Crystal  System  Functional  Remark  Result
gaseous Zn(NEtMe)⁻  singlet, anion of: (ethylmethylamido)zinc  ωB97X-D3(BJ)  -  Hirshfeld charge of the zinc atom -0.37 e; Hirshfeld group charge of the methylethylamido (NMeEt) ligand -0.63 e
Ru(0001) (clean surface)  reaction HfCp2Cl2 → Hf(C5H5)2Cl* + Cl* (HfCp2Cl2 = dichlorobis(cyclopentadienyl)hafnium) at a full inhibitor layer of (dimethylamino)trimethylsilane (bound by SiMe3(NMe2) → SiC5H14N* + ½ H2; 1.9 per nm²), 1.57 nm² slab cell, gas phase at 10 Pa  transition-state theory on r2SCAN+rVV10  not checked against measurements; a product has no bond to the surface, and might desorb; an unconfirmed saddle; other bonds change too; the inhibitors move aside, over an unknown barrier; the product can fall back, so it assumes a further step that takes 1 s; with estimated vibrations  log10 of the net turnover frequency in s⁻¹ at 150 °C, neglecting competing reactions -10.7; log10 of the net turnover frequency in s⁻¹ at 250 °C, neglecting competing reactions -11.4; log10 of the net turnover frequency in s⁻¹ at 350 °C, neglecting competing reactions -11.9